r²SCAN predicts that a neutral vanadium vacancy (site 3 of 5) in orthorhombic V12RuGe3 (space group Pmmm, orthorhombic) (simulation box of 32 atoms) has a mean outward shift of the defect site's first shell of neighbours of -0.024 Å and a largest shift of a host atom of 0.154 Å.